DFT results

Formula	System	Method	Te 5p weight in the excess-electron MO of the relaxed anion [%]	N 2p weight in the excess-electron MO of the relaxed anion [%]	H 1s weight in the excess-electron MO of the relaxed anion [%]	Added-electron orbital character not attributable to occupied free-atom shells (geometry-optimized anion) [%]	Root-mean-square (RMS) radius of the orbital occupied by the extra electron in the geometry-optimized anion [Å]
gaseous Te(NHMe)(NEtMe)	name: (ethylmethylamido)(methylamido)tellurium	ωB97M-V//ωB97X-D3(BJ)	49	36	5	4	2.2